Calculated properties

crystal; space group; functional; remark; result
Ag3Al2BO12Si3; No. 5; HSE06 hybrid DFT; -; "calculated band gap with SOC 4.10 eV; mass density 4.11 g/cm^3; signed distance to the hull of all other phases (positive above) 26 meV atom⁻¹"
Mg31O40RuZn8; No. 65; HSE06 hybrid DFT; -; calculated band gap with SOC 2.59 eV
O8PbSr7; No. 225; HSE06 hybrid DFT; -; "calculated band gap with SOC 3.65 eV; mass density 5.73 g/cm^3; signed distance to the hull of all other phases (positive above) 22 meV atom⁻¹"
BiO12Tb7; No. 54; HSE06 hybrid DFT; 4f levels left out; calculated band gap with SOC 3.43 eV
BaSr3Mg8N8; P2/m; HSE06 hybrid DFT; -; calculated band gap with SOC 2.43 eV
InK9N60Rb10; No. 1; HSE06 hybrid DFT; -; calculated band gap with SOC 4.41 eV
AgIn23S48Sb8; No. 6; HSEsol; -; "calculated band gap with SOC 1.85 eV; mass density 4.68 g/cm^3; signed distance to the hull of all other phases (positive above) 61 meV atom⁻¹"
Ba15Ir4Lu15O45Sc; No. 1; HSE06 hybrid DFT; -; calculated band gap with SOC 2.83 eV
Ge8O47SeTi16; No. 1; HSE06 hybrid DFT; -; "calculated band gap with SOC 3.83 eV; mass density 2.54 g/cm^3; signed distance to the hull of all other phases (positive above) 61 meV atom⁻¹"
Li32Hf16AsN31; P3m1; HSE06 hybrid DFT; -; calculated band gap with SOC 2.44 eV
CuO12Sr4Ta3; No. 14; HSE06 hybrid DFT; -; calculated band gap with SOC 1.31 eV
AlPS3Se; No. 81; HSE06+D3; -; "calculated band gap with SOC 2.72 eV; signed distance to the hull of all other phases (positive above) 32 meV atom⁻¹"